Computed values

DFT (r2SCAN) predicts that NbZrSi [Pnma] has a shear elastic modulus of 93 GPa and a Young's modulus (Y) of 233 GPa. TASK predicts that Ag<sub>3</sub>GaP<sub>2</sub>O<sub>8</sub> [C2/m] has a computed direct–fundamental bandgap difference (TASK) of 0.20 eV. DFT (r2SCAN) gives SrZnB2O5 [C2] a total magnetic moment per atom of 0.00 μB per atom. DFT (r2SCAN) predicts that Ba3Lu4O9 [R3] has a high-frequency dielectric constant of 4.01, a lowest optical phonon frequency at Γ of 34 cm^-1, a highest optical phonon frequency for q → 0 including the nonanalytic term of 685 cm^-1 and an average polar-mode frequency ⟨ω⟩ of 51 cm^-1. r2SCAN, from the optical spectrum predicts that Zr<sub>4</sub>InS<sub>8</sub> [R-3m] has a conduction-electron plasma energy of 1.90 eV. DFT (r2SCAN) gives Mo<sub>8</sub>Ta [I4/mmm] a K<sub>0</sub> of 266 GPa. r2SCAN+rVV10 predicts that the (106) surface of Ag3InGa2Se6 [I-4] has a surface energy γ of 0.51 J m⁻². hybrid DFT (HSE06) predicts that TaNd<sub>3</sub>O<sub>7</sub> [Cmcm] (remark: 4f levels left out) has a computed band gap of 5.04 eV. DFT (r2SCAN) gives CuV<sub>2</sub> [P2<sub>1</sub>/m] a shear elastic modulus of 68 GPa and a Young's modulus (Y) of 178 GPa. a thermal average over PBEsol's bands (fitted to HSE06's) gives Ga<sub>2</sub>CuAgO<sub>4</sub> [P-6m2] an electron conductivity effective mass (HSE06) of 0.477 m_e. DFT (r2SCAN) gives ZnMn<sub>7</sub>N<sub>2</sub> [P4/mmm] a shear elastic modulus of 94 GPa and a Young's modulus (Y) of 229 GPa. Meep, on r2SCAN gives rutile VO2 [P42/mnm] a WGP extinction ratio at 365 nm of 15.3 dB and a WGP transmittance at 365 nm of 74 %.